r²SCAN gives the (110) facet of VPd2Ag intermetallic [P4/mmm] (9.8 Å thick film) an electronic DOS in a window of about ±0.2 eV centered on the Fermi energy of 0.783 states/eV per atom. r²SCAN gives the (110) surface of Hf2InB2 [Cmmm] (12.1 Å film) an electronic DOS in a window of about ±0.2 eV centered on the Fermi energy of 0.342 states/eV per atom. GGA-PBEsol predicts that the (010) facet of NbCoP (niobium cobalt phosphide) [Pnma] (3.6 Å thick film) has an electronic DOS in a window of about ±0.2 eV centered on the Fermi energy of 0.819 states/eV per atom. GGA-PBEsol predicts that the (110) facet of Nb2CrRuN2 (niobium chromium ruthenium nitride) [P4mm] (6.4 Å thick film) has an electronic DOS in a window of about ±0.2 eV centered on the Fermi energy of 0.797 states/eV per atom. HSE06 gives the (010) facet of Pd3Au4 intermetallic [Immm] (9.8 Å thick film) an electronic DOS in a window of about ±0.2 eV centered on the Fermi energy of 0.285 states/eV per atom. GGA-PBEsol gives a (001) surface slab of Hf2IrPd intermetallic (about 9 Å thick, orientation given in the ordered crystal's axes, with nickel in place of the outermost iridium) an electronic DOS in a window of about ±0.2 eV centered on the Fermi energy of 0.897 states/eV per atom. LDA predicts that cobalt monosilicide [Pnma] has an electronic DOS in a window of about ±0.2 eV centered on the Fermi energy of 0.664 states/eV per atom, a maximum local spin moment of 0.000 μB and a degree of spin polarisation around EF of -12.43 %. LDA predicts that a (10-11) surface slab of Co2PtNi2 intermetallic (around 9 Å in thickness, indices relative to the ordered structure's axes) has an electronic DOS in a window of about ±0.2 eV centered on the Fermi energy of 1.404 states/eV per atom, a degree of spin polarisation around EF of -70.57 % and a maximum local spin moment of 1.871 μB. LDA gives the (110) surface of TiTaNbIr [F-43m] (13.4 Å film) an electronic DOS in a window of about ±0.2 eV centered on the Fermi energy of 0.912 states/eV per atom. HSE06 gives the (10-10) facet of Ta4W2Mo3 intermetallic [P-3m1] (3.9 Å thick film) an electronic DOS in a window of about ±0.2 eV centered on the Fermi energy of 0.703 states/eV per atom. OFR2 gives the (101) surface of NiAu2Zn3 [P4/mmm] (8.6 Å film) an electronic DOS in a window of about ±0.2 eV centered on the Fermi energy of 0.322 states/eV per atom. HISS gives the (010) surface of NbWMo2 [Immm] (9.0 Å film) an electronic DOS in a window of about ±0.2 eV centered on the Fermi energy of 0.559 states/eV per atom.